Calculated properties

Within DFT-r2SCAN, YSc₂HfRh₄ (space group R3̄m) is found to have an electrons per atom (filled shells, Rh 4d) of 8.4 and a band centre from the Fermi level (filled shells, Rh 4d) of -3.02 eV.
Within DFT-r2SCAN, HfCu₄Si₂ (space group P4₂/mnm) is found to have an electrons per atom (filled shells, Hf 5d) of 3.3, a band centre from the Fermi level (filled shells, Hf 5d) of -2.75 eV, an electrons per atom (filled shells, Cu 3d) of 9.7, a band centre from the Fermi level (filled shells, Cu 3d) of -3.87 eV, an electrons per atom (filled shells, Si 3p) of 3.4 and a band centre from the Fermi level (filled shells, Si 3p) of -4.07 eV.